Simulation summary

crystal, symmetry, case, theory, compression modulus [GPa]
HfZr2Ir6Pt3, C2/m, -, DFT-PBEsol, 288
F4O2OsRb2, #12, -, DFT-PBEsol, 25
KRb3Ag4Se4, I4mm, -, DFT-PBEsol, 27
LuGe2NbO8, I-4, -, DFT-PBEsol, 211
CaMg2Sb2, #164, pressure: 2 GPa, PET-OMAD-S (machine-learned potential), 49
MgSe3Zn2, #156, -, PET-OMat-S (machine-learned potential), 51
Ag4LaTe8Y3, #1, -, MACE-MPA-0+D3(BJ) (machine-learned potential), 44
Cs2LiScCl6, P-3m1, -, PET-OMat-S (machine-learned potential), 12
Al4N2PSb, #6, -, SevenNet-0 (machine-learned potential), 90
GeNb3Si3W, #6, -, PET-OMat-S (machine-learned potential), 162
Cd2Se3TeZn2, #160, -, PET-OMAD-S (machine-learned potential), 53
AgSSeY, #8, -, PET-OMAD-S (machine-learned potential), 48
MgTiPtCu, F-43m, -, DFT-PBEsol, 144
AlCuMoNi, #216, -, DFT-PBEsol, 192
Al2Ga2InN5, #8, -, PET-MAD-S 1.6 (machine-learned potential), 187
AgBr3I2Tl4, #12, -, DFT-PBEsol, 16